crystal; symmetry; system; method; remark; result
InGa2Al3Sb6; Pm; neutral Ga-on-Al antisite (site 3 of 3), 48-atom cell; DFT-r2SCAN; -; "average outward breathing displacement of the defect's nearest neighbours -0.010 angstrom; greatest distance moved by any host atom 0.012 angstrom"
tetragonal CeZn2Al2; I4/mmm, tetragonal; (100) surface plane, film thickness 4.2 Å; DFT-PBEsol; -; surface formation energy 1.36 J/m^2
tetragonal Ti3Ru2Pt; P4/mmm, tetragonal; (110) surface plane, film thickness 4.4 Å; DFT-HSE06; -; computed VBM–CBM gap 0.00 eV
monoclinic KCdFBrCl; Pm, monoclinic; -; PBEsol+D3; doubtful: it includes the strain energy of another functional's geometry; heat of formation -1.90 eV/atom
hexagonal SrPtZn; P-62m, hexagonal; -; DFT-r2SCAN; -; D(E) averaged from about 0.2 eV below to about 0.2 eV above EF 0.257 states/eV per atom
RaAgSF; P4/nmm; (100) surface, 4.3 Å film; DFT-HSE06; -; "average nearest-neighbor distance 2.565 angstrom; separation of the film's two opposite outermost atomic planes 2.278 angstrom; min. internuclear distance 2.524 angstrom"
Fe2P2O7; C2/m; Sb substituting for P, 1 in 6; DFT-r2SCAN; doubtful: the run may have ended in a false, metastable or unconverged electronic or spin state; energy of substitution 3.79 eV
VCoNi3Si7; Amm2; Ga substituting for Si (site 3 of 5), 1 in 14; DFT-PBEsol; -; D(E) averaged from about 0.4 eV below to about 0.4 eV above EF 0.322 states/eV per atom